Calculated properties

the reaction Rh(Me-amd)(CO)2* + H* → Rh(CO)2* + HMe-amd* on Rh(111), HMe-amd: N,N'-dimethylacetamidine, Me-amd: N,N'-dimethylacetamidinate by harmonic transition-state theory on r2SCAN+rVV10//rev-vdW-DF2 (remark: the same calculation in rev-vdW-DF2 missed its lab check on barriers; DFT didn't follow the whole path; the slab's lower magnetic state isn't used) → base-10 logarithm of the per-site forward rate constant in s⁻¹ at 200 °C and unit coverages 3.0, base-10 logarithm of the per-site forward rate constant in s⁻¹ at 300 °C and unit coverages 4.8, base-10 logarithm of the per-site forward rate constant in s⁻¹ at 400 °C and unit coverages 6.1, log10 of the reverse rate coefficient in s⁻¹ per surface site at 300 °C, for unit coverages of the reacting species 7.2
chlorinated monoclinic HfO2(-111), with 9.2 Cl per nm², top Hf atom (originally bonded to 4 O and 3 Cl) carrying 1 THF, 1.31 nm² cell by r2SCAN+rVV10 (remark: includes the strain of a crowded layer) → Bader charge q of the hafnium atom 2.52 e, sum of the Bader charges of the ligands 0.10 e, outward atomic displacement of Hf 3.65 Å, shortest surface bond of the Hf atom 2.43 Å, number of surface bonds retained by the Hf atom 3
gas-phase dissociation Mo(EtCp)(CO)(NO)⁻ → Mo(EtCp)(CO) + NO⁻ by ωB97M-V//ωB97X-D3(BJ) (remark: not checked against measurements) → 0 K dissociation energy 4.35 eV
Ru(CH3)F4 adsorbed on Al-terminated RuAl(100) by RPBE//rev-vdW-DF2 (remark: the same calculation in rev-vdW-DF2 missed its lab check) → formation energy taking Ru(s), CH4(g), HF(g) and H2(g) as the reference states -2.93 eV